DFT results

Cu2HgTiTe4 in P-42m, temperature: 600, bands: hse06, carriers: holes, doping: 19
functional: AMSET without the carriers' screening of phonons (r²SCAN's bands fitted to HSE06's, with spin-orbit coupling)
AMSET thermopower at 600 K for 10¹⁹ cm⁻³ hole doping: 348 μV K⁻¹
maximum p-type power factor at 600 K from AMSET: 12.5 μW/(cm K²)
doping-optimised p-type AMSET power factor along the most favourable axis at 600 K: 13.4 μW/(cm K²)
best-to-worst-axis S²σ ratio at 600 K from AMSET, at the hole concentration that maximises the best-axis S²σ: 1.1
dimensionless figure of merit at 600 K, optimized over hole concentration, for an assumed phonon thermal conductivity: 0.52

CuAu3Ga2Al2Te8 in P-4, temperature: 600, bands: hse06, carriers: holes, doping: 19
functional: AMSET without the carriers' screening of phonons (r²SCAN's bands fitted to HSE06's, with spin-orbit coupling)
AMSET thermopower at 600 K for 10¹⁹ cm⁻³ hole doping: 342 μV K⁻¹
maximum p-type power factor at 600 K from AMSET: 18.6 μW/(cm K²)
doping-optimised p-type AMSET power factor along the most favourable axis at 600 K: 19.5 μW/(cm K²)
best-to-worst-axis S²σ ratio at 600 K from AMSET, at the hole concentration that maximises the best-axis S²σ: 1.2
dimensionless figure of merit at 600 K, optimized over hole concentration, for an assumed phonon thermal conductivity: 0.70

Ag2HgSiTe4 in I-4, temperature: 600, bands: hse06, carriers: holes, doping: 19
functional: AMSET without the carriers' screening of phonons (r²SCAN's bands fitted to HSE06's, with spin-orbit coupling)
AMSET thermopower at 600 K for 10¹⁹ cm⁻³ hole doping: 384 μV K⁻¹
maximum p-type power factor at 600 K from AMSET: 13.7 μW/(cm K²)
doping-optimised p-type AMSET power factor along the most favourable axis at 600 K: 14.0 μW/(cm K²)
best-to-worst-axis S²σ ratio at 600 K from AMSET, at the hole concentration that maximises the best-axis S²σ: 1.0
dimensionless figure of merit at 600 K, optimized over hole concentration, for an assumed phonon thermal conductivity: 0.56

Ag2ZnSiTe4 in I-42m, temperature: 600, bands: hse06, carriers: holes, doping: 19
functional: AMSET without the carriers' screening of phonons (r²SCAN's bands fitted to HSE06's, with spin-orbit coupling)
AMSET thermopower at 600 K for 10¹⁹ cm⁻³ hole doping: 315 μV K⁻¹
maximum p-type power factor at 600 K from AMSET: 14.7 μW/(cm K²)
doping-optimised p-type AMSET power factor along the most favourable axis at 600 K: 16.4 μW/(cm K²)
best-to-worst-axis S²σ ratio at 600 K from AMSET, at the hole concentration that maximises the best-axis S²σ: 1.5
dimensionless figure of merit at 600 K, optimized over hole concentration, for an assumed phonon thermal conductivity: 0.50